DFT results

formula	space group	functional	rigidity modulus [GPa]	E-modulus [GPa]
orthorhombic WNiB	Pnma, #62	DFT-PBEsol	175	447